DFT results

gaseous RhBr(CO)3⁺, doublet, cation of: bromotricarbonylrhodium
functional: ωB97X-D3(BJ)
zero-point energy: 0.700 eV
lowest harmonic vibrational frequency: 50 1/cm
max. harmonic vib. freq.: 2340 1/cm

adsorbed Ti(C2H5)Cl3 + adsorbed H → adsorbed TiCl3 + adsorbed C2H6 on Al-terminated Al3Ti(110)
functional: rev-vdW-DF2
remark: this method missed its lab check
ETS − EIS, with the reactants adsorbed separately as the initial state: 0.84 eV

substitutional N on the O site in amorphous In-Zn-O (In:Zn = 1:1), threefold O site in the pristine host with Zn at 1.95 Å and In at 2.05 and 2.11 Å, EF = EC, ½N2 and ½O2 as references
functional: HISS
remark: a learned potential made the glass; not checked against measurements, and a related check on crystals missed; a single hole may be bound too weakly; one site in one model
E_f (q = 0): 4.63 eV

amorphous Al2O3 with 7.2 OH per nm², C atom (bonded to 3 H and N) of intact adsorbed HNEtMe, coverage 0.90 per nm²
functional: PBEsol ΔSCF on r2SCAN+rVV10 geometries
remark: one small patch, and a learned potential made the glass; the surface is metastable, as it has a lower form
C 1s binding energy (referenced to the vacuum level of the adsorbate-free surface, calibrated to one measured line): 291.26 eV

amorphous SiOCN with 11% H (modelled as Si40O40N18C10H14), reaction Si-N + H2O → Si-OH + H-N of one molecule with one Si-N bond, at one 1.72 Å bond picked as typical, with the attacked Si bonded to 2 O and 2 N, and the leaving N to 3 Si at angles of 122° and 127° to the bond, in the product
functional: r2SCAN+rVV10
remark: the glass is a bond-switching model; the attacked bond doesn't fully break
leaving-group distance d(Si–N_lg) at the attacked Si: 1.92 Å
Si(attacked)–O(molecule) distance: 1.76 Å
separation of the migrating hydrogen from the molecule-derived oxygen: 1.99 Å
r(leaving N···transferred H): 1.03 Å

thermal ALD of RuAl on Al-terminated RuAl(100) from Ru3(CO)12, then AlH(CH3)2, doses: 10 Pa for 2 s then 100 Pa for 10 s, with 5 s purges
functional: a mean-field microkinetic model on rev-vdW-DF2 (worse than guessing on published processes)
remark: this model missed its lab check; growth from the precursor alone may be false; the model has no sink for the precursor's carbon, so any that stays limits growth; some by-products' volatility is assumed; no growth of RuAl, with solid C favoured; that may be false, as this functional puts deposition too far uphill; not yet steady
net areal density of Al atoms added per cycle at 200 °C: 0.011 atoms/nm²
net areal density of Ru atoms added per cycle at 200 °C: 0.00 atoms/nm²

the reaction Cu(cyclo[CCHCHCHCH])* → Cu* + cyclo[CCHCHCHCH]* on Al-terminated θ-CuAl2(001)
functional: harmonic transition-state theory on r2SCAN+rVV10//rev-vdW-DF2
remark: the same calculation in rev-vdW-DF2 missed its lab check on barriers; the surface itself rearranges; the saddle has no imaginary mode on a rigid slab
log10 of the reverse rate coefficient in s⁻¹ per surface site at 300 °C, for unit coverages of the reacting species: 11.2

pristine Cu(111), bis(ethylcyclopentadienyl)ruthenium adsorbed, slab cell with a surface area of 0.88 nm²
functional: r2SCAN+rVV10
closest approach of the molecule's H to any surface Cu atom: 2.29 Å
Bader charge of the adsorbate: -0.06 e

single W adatom supported on a MoSe2 monolayer sheet
functional: HSE06+D3(BJ)//r2SCAN+rVV10
remark: the same calculation in r2SCAN+rVV10 missed its lab check on metal adatoms; the adatom is metastable, as it's lower once it enters or rearranges the surface
ΔE_ads from the free atom (negative = exothermic): -1.773 eV

unsupported (101) slab of rutile TiO2 (space group P42/mnm) containing 10 cation layers, clean surface
functional: r2SCAN+rVV10
remark: this method missed its lab check
Δd_1,2/d_bulk (cation layers counted from the surface, average of both surfaces): -5.2 %
Δd_2,3/d_bulk (cation layers counted from the surface, average of both surfaces): 3.0 %
Δd_3,4/d_bulk (cation layers counted from the surface, average of both surfaces): -1.7 %
Δd_4,5/d_bulk (cation layers counted from the surface, average of both surfaces): 1.2 %
Δd_5,6/d_bulk (cation layers counted from the surface, average of both surfaces): -1.0 %

the reaction CH3NH2* → CH3* + NH2* on Si-terminated IrSi(011) (axes b < a < c)
functional: harmonic transition-state theory on rev-vdW-DF2
remark: this method missed its lab check on barriers
log10 of the forward rate constant in s⁻¹ at 200 °C: -5.3
log10 of the forward rate constant in s⁻¹ at 300 °C: -2.1
log10 of the forward rate constant in s⁻¹ at 400 °C: 0.2
log10 of the reverse rate coefficient in s⁻¹ per surface site at 300 °C, for unit coverages of the reacting species: -9.7
log10 γ at 300 °C, γ = reaction probability per gas-surface collision: -5.8

gaseous Ru(C2Me2)(CO)4, C2Me2: 2-butyne
functional: PBE0-D3(BJ)
shortest Ru-C distance, centre to ligand: 1.928 Å
maximum Ru-C distance between the central atom and its ligands: 2.195 Å
central Ru atomic charge from intrinsic atomic orbitals: 0.57 e
net atomic charge of the central ruthenium atom by Bader partitioning: 0.76 e